Calculated properties

Pt2Fe2O7 [P-1] | r2SCAN+U | calculated E_gap 1.23 eV
BaCa(O2)2 [P-1] | PBE0 | calculated E_gap 5.41 eV
LiMgCuSn [F-43m] | HSE06 hybrid DFT | calculated E_gap 0.00 eV
Re2KCs3N6 [Cmc2_1] | DD-r2SCANH with spin-orbit coupling | calculated E_gap 3.24 eV
ScYLiNaSeS3 [R3m] | HSE06 hybrid DFT | calculated E_gap 1.62 eV
Mg6Ca3Ge2Si3 [P6_3/m] | HSE06 hybrid DFT | calculated E_gap 0.60 eV
W2TiO8 [Cm] | r2SCAN+U | calculated E_gap 1.50 eV
Li5Si2B12 [C2] | HSE06 hybrid DFT | calculated E_gap 0.00 eV
Nb3NiBiPb3O13 [Cc] | HSE06 hybrid DFT | calculated E_gap 2.04 eV
IrAlGe [P4mm] | r2SCAN meta-GGA | calculated E_gap 0.00 eV
bixbyite diindium trioxide | HSE06 hybrid DFT | calculated E_gap 2.60 eV; vs observed: band gap = 2.8 eV (indirect)
In2RuZr2Ca [P4/mmm] | r2SCAN meta-GGA | calculated E_gap 0.00 eV